DFT results

According to PW91, In3Al2GaZn3O12 in Cm (remark: doubtful: it includes the strain energy of another functional's geometry) has an energy of mixing from InGaZnO4 and InAlZnO4 in the R3m structure of -2.970 meV/atom.
At the vdW-DF-C09 level, Sc3RuIr2P3 in Amm2 shows a density of states within about 0.4 eV of the Fermi level of 0.463 states/eV per atom.